When the first-order saddle point on the gas-phase ligand-exchange pathway from WF<sub>6</sub> + AlH(CH<sub>3</sub>)<sub>2</sub> to WHF<sub>5</sub> + Al(CH<sub>3</sub>)<sub>2</sub>F (singlet PES, step 1/2) is calculated with ωB97X-D3(BJ), the distance between the Al and F atoms that become bonded in the reaction is 2.06 Å and the MBO of the Al–F bond that forms in the reaction is 0.24.
We ran harmonic transition-state theory on r²SCAN+rVV10//rev-vdW-DF2 on the reaction CH2CH* → CH2* + CH* on Al-terminated θ-CuAl2(001) (remark: the same calculation in rev-vdW-DF2 missed its lab check on barriers) and found that its log10 k<sub>fwd</sub> (s⁻¹) at 200 °C is -4.0, its log10 k<sub>fwd</sub> (s⁻¹) at 300 °C is -0.9, its log10 k<sub>fwd</sub> (s⁻¹) at 400 °C is 1.3 and its log10 k<sub>b</sub> (s⁻¹ per site, unit coverages) at 300 °C is -6.2.